According to r2SCAN+rVV10, TeSe3O [P1] has a magnetization M of 0.00 μ_B/atom.

According to DFT (r2SCAN), Ta2CaB6 [Immm] has a shear modulus G of 156 GPa and a modulus of elasticity of 375 GPa.

According to DFT (r2SCAN), Ba3ZnO4 [Cmc21] has an E_form of -2.42 eV per atom.

According to AMSET without the carriers' screening of phonons (r2SCAN's bands fitted to HSE06's, with spin-orbit coupling), Cu2CdSiSe4 [Pmn21] has a hole mobility at 600 K (AMSET) of 16 cm2/V·s, a maximum p-type power factor at 600 K from AMSET of 11.2 μW/(cm K²), a p-type Seebeck coefficient S (10¹⁹ cm⁻³, 600 K, AMSET) of 396 uV/K, a dimensionless figure of merit at 600 K, optimized over hole concentration, for an assumed phonon thermal conductivity of 0.42, a hole mobility μh at 600 K along the second-highest-mobility axis (AMSET) of 11 cm2/V·s and an inverse hole lifetime due to polar phonons in the impurity-free crystal at 600 K of 120.2 per ps.